First-principles data

With r2SCAN, we obtain for Sr3Pb2SnTe6 (C2/m) a formation energy per atom of -1.20 eV atom⁻¹. With r2SCANh, we obtain for In12Ga11Si2P23 (P3m1) a volume of 22.9 A^3/atom. With r2SCAN, we obtain for MgGeP2 (I-42d) a static dielectric constant for point-charge screening of 10.6. Calculations on orthorhombic TmLaP₂S₂ (Pnma) with r2SCAN+rVV10 yield a mass density of 5.71 g/cc and a decomposition energy (negative if stable) of 15 meV atom⁻¹. With HSE06, as a correction to r2SCAN+rVV10, we obtain for the triclinic Mn₃PtO₁₂H₈(001) surface (P-1) (remark: the crystal distorts in a learned potential) an E_vac − E_VBM (HSE06) of 6.98 eV and a hybrid-functional (HSE06) electron affinity at the most stable facet of 4.67 eV. With r2SCAN+rVV10, we obtain for K2S3O10 (P-1) a volume of 15.0 A^3/atom. Calculations on LaAg2VO5 (I4/mcm) with PBEsol yield a magnetic moment of 0.00 μB/atom. With r2SCAN, we obtain for triclinic GaAgSi₃H₂Br₂Cl (P-1) a mass density of 3.44 g/cc, a decomposition energy (negative if stable) of 62 meV atom⁻¹ and an atomisation energy per atom of 3.21 eV atom⁻¹. Calculations on orthorhombic bismuth iridium sulfide BiIrS₃ (Pnma) with r2SCAN+rVV10 yield a magnetic moment of 0.00 μB/atom. Calculations on the tetragonal dysprosium cobalt boride DyCo₂B₂(001) surface (I4/mmm) with r2SCAN (remark: on (001), nearest to B and Dy) yield a r2SCAN final-state (FS) energy of CH₄ split into neighbouring adsorbates of -0.49 eV. Calculations on the hexagonal manganese niobium oxide MnNb₃O₆(0001) surface (P6₃22) with r2SCAN yield a work function Φ of 3.47 eV. With r2SCAN+rVV10, we obtain for CsHf16Si16Sb9Te7 (Cm) a magnetic moment of 0.00 μB/atom.